GGA-PBEsol predicts that a tetragonal ThGeTe(100) slab (I4/mmm, no. 139) (4.2 Å thick) (remark: doubtful: the cells may differ in a second way, such as a distortion that only some of them made, so their differences needn't come from the stated change) has a surface energy of 0.96 J/m². MACE-MPA-0+D3(BJ) (machine-learned potential) gives tetragonal Hf2PbSiO8 (I-4m2, no. 119) a volume of 12.4 Å³ per atom. PBE+D3(BJ) predicts that monoclinic ordered Sb2Se0.25S2.75 (Pm, no. 6) has a hole mass (harmonic mean over directions) of 1.013 m_e and an energy of mixing from Sb2Se3 and Sb2S3 in the Pnma structure of 0.998 meV/atom. GGA-PBEsol gives nitrogen at the oxygen position (N_O) (site 1 of 6) in rhombohedral Mg3Al2O6 (R3m, no. 160) (dopant: N, 16.7%) a net spin moment of the cell of 1 μB and a largest spin moment on one atom of 0.645 μB. HSE06+D4 predicts that a monoclinic ordered Mg0.6Zn0.4O(100) slab (C2/m, no. 12) (4.3 Å thick) has an ionization potential of 5.53 eV. As measured, Ti (P63/mmc) has a mean surface energy of 1.7 J/m². MEAM (force field) gives a hcp titanium(0001) slab (16.2 Å thick) a surface energy of 2.14 J/m². r²SCAN gives the (010) surface of Cd2HgSTe2 (Imm2) (4.5 Å film) an ionization potential of 5.44 eV. PET-OMat-S+D3(BJ) (machine-learned potential) predicts that a two-dimensional crystal of monoclinic Sb6STe8 (C2/m, no. 12) (number of layers: 1) has a cleavage energy of 0.38 J/m². GGA-PBEsol gives a thin (10-10)-oriented layer of tantalum mononitride (approximately 8 Å thick) a lattice constant a of 2.898 Å, a lattice constant b of 5.184 Å, a mean distance to the nearest neighbour of 2.078 Å and a height between the outermost atoms of 5.590 Å. MACE-MPA-0 (machine-learned potential) predicts that tetragonal TaSiC2 (P-4m2, no. 115) (remark: doubtful: the cell and its end members may not have kept one structure) has an energy of mixing from SiC and TaC in the F-43m structure of 286.8 meV/atom. GGA-PBE gives phosphorus at the oxygen position (P_O) (next to 2 Zr) in tetragonal ordered BaHf0.5Zr0.5O3 (P4/mmm, no. 123) (substituted fraction x = 1/18) a lattice constant a of 5.965 Å, a lattice constant c of 4.412 Å, a mean distance from the doped site to its 2 nearest neighbours of 2.489 Å and a change in volume per atom of 4.575 %. GGA-PBEsol predicts that the (110) surface of CoTi (Pm-3m) (16.6 Å film) has a mean distance to the nearest neighbour of 2.493 Å, a distance between the film's outermost nuclei of 14.67 Å and a shortest distance between two atoms of 2.346 Å.